Computed values

the gas-phase ion-pair formation e⁻ + InH(NEtMe) → In(NEtMe)⁺ + H⁻ + e⁻ was studied in PBE0-D3(BJ)//ωB97X-D3(BJ) (remark: not checked against measurements), where its thermochemical threshold energy at 0 K equals 7.16 eV.
Within PBE0-D3(BJ)//ωB97X-D3(BJ), La⁺ production in the gas phase through e⁻ + LaF → La⁺ + F + 2e⁻ (remark: not checked against measurements; an atom's spin-orbit lowering may be too small) is found to have a thermochemical threshold energy at 0 K of 12.00 eV.
Within ωB97M-V//ωB97X-D3(BJ), the gas-phase ion-pair formation e⁻ + Mo(NtBu)2Cl → Mo(NtBu)Cl⁻ + NtBu⁺ (rearranged) + e⁻ (remark: not checked against measurements) is found to have a thermochemical threshold energy at 0 K of 8.93 eV.
the gas-phase dissociative ionization e⁻ + PH2(OEt) → PH(OEt) + H⁺ + 2 e⁻ was studied in CCSD(T)//ωB97X-D3(BJ) (remark: not checked against measurements), where its thermochemical threshold energy at 0 K equals 16.91 eV.